Computed values

DD-PBE0 predicts that wurtzite aluminum antimonide (P6₃mc) ((0001) in-plane biaxial strain of -0.75%) has a computed smallest direct gap of 1.516 eV. Measurements on unstrained AlSb (zincblende, F-43m) find a smallest direct gap of 2.2 eV (300 K).
r2SCAN gives B₆Hf₂Ti (P6/mmm) a density of states within about 0.2 eV of the Fermi level of 0.113 states/eV per atom.
MACE-MPA-0+D3(BJ) (machine-learned potential) predicts that GeN₄SiSr₂ (I-4) has an elastic constant C44 of 84.50 GPa, a Poisson's ratio (Hill average) of 0.272, a longitudinal speed of sound in a polycrystal of 6.784 km/s, a transverse speed of sound in a polycrystal of 3.796 km/s and an elastic Debye temperature of 528.3 K.
r2SCAN gives Bi₂La₂PSbY₂ (P2/m) ((100) in-plane biaxial strain of -1.2%) (remark: without LO-TO splitting) a highest zone-center phonon frequency of 227 cm-1.
M05 predicts that CsO₂Tl (R-3m) ((0001) in-plane biaxial strain of -1.5%) has a computed band gap of 3.49 eV.
HSE06+D3(BJ) predicts that MoS₆TaTi (P3m1) has a computed band gap of 0.00 eV.
PBEsol+DMFT predicts that Hf₂S₂Se₄Ti (C2) has a largest lasting moment of a d shell in the paramagnet of 0.000 μB and a largest instantaneous moment of a d shell of 1.438 μB.
AM05 gives zinc-blende gallium bismuthide a volume of 32.0 Å³/atom.
PBEsol gives BeSTeZn (Pm) a computed band gap of 1.13 eV.
PBEsol predicts that As₄NbTa (Cm) (ε_[001] = -3%, uniaxial) (remark: without LO-TO splitting) has a highest zone-center phonon frequency of 301 cm-1.
LDA gives S₈Sn₃Ti (P2/m) (remark: doubtful: it includes the strain energy of another functional's geometry) a formation energy of -0.68 eV/atom.
HSE06 predicts that Ti₃W (Immm) has a volume of 16.7 Å³/atom.
PET-MAD-S 1.6 (machine-learned potential) gives Mg₄S₂SeTe (P4mm) a bulk modulus of 54 GPa.
SevenNet-l3i5 (machine-learned potential) predicts that GaInTiZr (P4mm) (remark: doubtful: it relaxed to a cell whose proportions differ from the given one's by over 8%) has a bulk modulus of 96 GPa.
SevenNet-0 (machine-learned potential) gives ScAg3As2O8 (C2/m) (remark: without LO-TO splitting) a highest zone-center phonon frequency of 812 cm-1.
r2SCAN+rVV10 predicts that Ge₃Nb₄Sc₄Sn (I4mm) has a density of states within about 0.4 eV of the Fermi level of 0.724 states/eV per atom.